Ru2CaGeP(101) slab (I4mm, #107), Ru-terminated, with P beneath
functional: r²SCAN
workfunction: 4.64 eV

In4MgCa5(100) slab (P4/mmm, #123), terminated by MgIn3 (out of MgIn4), with 5 Ca beneath
functional: r²SCAN
workfunction: 3.82 eV

PdN2Se(010) slab (Cmcm, #63), Se-terminated, with 2 Pd beneath
functional: r2SCAN+rVV10
workfunction: 5.37 eV

CrMnCuO4(110) slab (Imma, #74), MnCrO2-terminated, with 2 O beneath
functional: r²SCAN
workfunction: 4.98 eV

Ba2N(0001) slab (R-3m, #166), Ba-terminated, with N beneath
functional: r2SCAN+rVV10
workfunction: 3.18 eV

Hf5N2(100) slab (C2/c, #15), terminated by half a layer of Hf, with Hf and N beneath
functional: r²SCAN
workfunction: 3.85 eV

CaHfPt2 (P4/mmm), (102) surface, ending in Pt over CaHf
functional: r²SCAN
workfunction: 3.56 eV

AgZr2(001) slab (I4/mmm, #139), terminated by half a layer of Ag, with Zr beneath
functional: r²SCAN
workfunction: 4.08 eV

Heusler GaTiCo2(111) slab, Ti-terminated, with Co beneath
functional: r²SCAN
workfunction: 3.12 eV

Al8CoSc2(001) slab (P4/mmm, #123), terminated by 2 Al, with ScAl, 2 Al and Co beneath
functional: r²SCAN
workfunction: 4.59 eV

TaW8Mo3 (C2/m), (001) surface, ending in W2Mo over TaW2
functional: r²SCAN
workfunction: 4.72 eV

Fe2Mo Laves phase(0001) slab, terminated by half a layer of Fe, with Mo beneath
functional: r²SCAN
workfunction: 3.85 eV

MnNdB4(100) slab (Pbam, #55), terminated by B (out of NdMnB), with B, NdMn (out of NdMnB) and B beneath
functional: r²SCAN
workfunction: 4.02 eV

In5Co2Zr4(100) slab (P2/m, #10), In-terminated, with In and In beneath
functional: r²SCAN
workfunction: 4.01 eV

BaPtGe3 (I4mm), (101) surface, ending in half a plane of Ba over Ge and Ge
functional: r²SCAN
workfunction: 2.50 eV

B2 AlRu(100) slab (Pm-3m, #221), Ru-terminated, with Al beneath
functional: r²SCAN
workfunction: 4.55 eV

Sr6Li23(110) slab (Fm-3m, #225), terminated by half a layer of Li, with 2 Sr beneath
functional: r²SCAN
workfunction: 2.80 eV

PtBaSi(111) slab (P213, #198), Pt-terminated, with 3 Si beneath
functional: r²SCAN
workfunction: 3.74 eV

ZnPtCoTi(110) slab (F-43m, #216), ZnPtCoTi-terminated, with ZnPtCoTi beneath
functional: r²SCAN
workfunction: 4.58 eV

In5Ba6N(10-11) slab (R-3c, #167), Ba-terminated, with In beneath
functional: r²SCAN
workfunction: 2.53 eV

Al2MnCr2Mo(001) slab (P4mm, #99), Cr-terminated, with Cr and Al beneath
functional: r²SCAN
workfunction: 3.84 eV

In3Pt2PdY3(10-10) slab (P-62m, #189), terminated by half a layer of In, with Pt beneath
functional: r²SCAN
workfunction: 3.94 eV

MnTa5(001) slab (P4/mmm, #123), Ta-terminated, with Ta and Mn beneath
functional: r²SCAN
workfunction: 4.34 eV

Sc4GeTe4(31-2) slab (C2/m, #12), Sc-terminated, with Sc2GeTe4 beneath
functional: r2SCAN+rVV10
workfunction: 4.65 eV